First-principles data

crystal, space group, case, method, remark, result
"O_i in bcc Mo at the asymmetric Σ75 GB (3 -4 0)/(2 -11 10), 52.2°", -, "position 3 in the MLIP stability order of 142 sites (most stable = 1), coverage of 0.67 solute atoms per nm²", r2SCAN + Landauer transport, this method missed its lab check on pure metals' clean boundaries, RA_doped − RA_clean 0.023 fΩ m²; ASR (area-specific resistance) 0.967 fΩ m²; mean electron reflectance with the (3 -4 0) grain as the incident side 53.6 %; mean electron reflectance with the (2 -11 10) grain as the incident side 52.9 %; ballistic Landauer conductance per unit area 0.5505 ×10¹⁵ S/m²
the gas-phase reaction Hf(MeCp)2Me(OMe) + NH3 → Hf(MeCp)Me(NH2)(OMe) + MeCpH, -, -, PBE0-D3(BJ), -, "size of the imaginary frequency along the reaction coordinate at the transition state 754 cm^-1; breaking N-H bond length in the transition state 1.497 Å; breaking Hf-C bond length in the transition state 3.953 Å; d_TS(C-H), forming bond 1.269 Å; d_TS(Hf-N), forming bond 2.160 Å"
α-Al2O3, R-3c, "O_{i} defect, lowest-energy configuration for each charge state", hybrid DFT (HSE06), not checked against measurements, "(0/-2) charge transition level above the VBM at -1.5% hydrostatic volume change 4.318 eV; (0/-2) charge transition level above the VBM at +1.5% hydrostatic volume change 4.224 eV; ε(0/-2) − E_VBM at +2% biaxial (001) strain 3.978 eV; CTL (0/-2) from the valence band edge at -1% strain, [100] uniaxial loading, most favourable orientation 4.297 eV; CTL (0/-2) from the valence band edge at +1% strain, [100] uniaxial loading, most favourable orientation 4.226 eV"
"AlN(10-10), with one OH on each top Al and one H on each top N, after adsorbing 6.5 HF per nm²", -, simulation cell with a 0.93 nm² cross-section parallel to the surface, r2SCAN+rVV10, "a rebuilt layer, which a real surface needn't reach; from a provisional projection; the starting surface has a lower form", average F–Al ICOHP of added F bonded to 1 Al -6.92 eV; average F–Al ICOBI of added F atoms coordinated to 1 Al 0.53